Simulation summary

| compound | space group | system | theory | theoretical bandgap [eV] |
|---|---|---|---|---|
| trigonal CeH2P2O6 | P-3m1, No. 164 | two-dimensional structure, 1L | DFT-LDA | 1.41 |